Compound, Case, Functional, Mean Cr-C bond length [Å], Shortest O···C contact between neighbouring molecules [Å], Closest intermolecular C···C contact [Å], Closest intermolecular O···O contact [Å], Shortest Cr···O contact between neighbouring molecules [Å]
Cr(CO)6 in solid form, "molecular crystal, space group Pnma, Z = 4", rev-vdW-DF2, 1.895, 3.14, 3.63, 3.17, 3.94